{"compound": "(2×1)-reconstructed Si(100) surface with each dimer atom capped by one H", "system": "surface Si atom (bonded to H and 2 Si, and to Cl of the adsorbate; level with the adsorbate-free surface's top heavy atom) beside reacted SOCl2 (split into ClOS (on Si) and Cl (on Si)), adsorbed at an areal density of 0.85/nm²", "method": "r2SCAN ΔSCF on r2SCAN+rVV10 geometries", "remark": "its lab check passed, but had no case like this; other products may be lower", "Si 2p3/2 core ionization energy (relative to the vacuum level of the surface with no adsorbate, calibrated using one experimental peak) [eV]": 105.02, "Si 2p3/2 binding energy shift relative to the substrate peak [eV]": 1.17, "initial-state component of the Si 2p3/2 binding energy shift with respect to the substrate line [eV]": 0.73, "ΔBE_final(Si 2p3/2) vs. substrate peak [eV]": 0.44}
{"compound": "a-SiO2 functionalized with OH at 4.1 groups/nm²", "system": "Si atom (in C2H6Si; bonded to 2 C, and to 2 O of the surface) of the adsorbed product of the step O-H* + O-SiMe2(NMe2)* → (O)2SiMe2* + HNMe2 (earlier: SiMe2(NMe2)2 binds at O-H and loses NMe2 as HNMe2), adsorbed at an areal density of 0.69/nm²", "method": "r2SCAN ΔSCF on r2SCAN+rVV10 geometries", "remark": "its lab check passed, but had no case like this; one small patch, and a learned potential made the glass; the surface is metastable, as it has a lower form; the product may have lower forms", "Si 2p3/2 core ionization energy (relative to the vacuum level of the surface with no adsorbate, calibrated using one experimental peak) [eV]": 107.66, "Si 2p3/2 binding energy shift relative to the substrate peak [eV]": -1.20, "initial-state component of the Si 2p3/2 binding energy shift with respect to the substrate line [eV]": -1.17, "ΔBE_final(Si 2p3/2) vs. substrate peak [eV]": -0.03}